DFT results

[HSE06 hybrid DFT] Ba0.214Sr1.786In2O5 in Ima2, random alloy: calculated band gap = 2.30 eV
[HSE06 hybrid DFT] GeSeS in Fdd2, random alloy: calculated band gap = 2.77 eV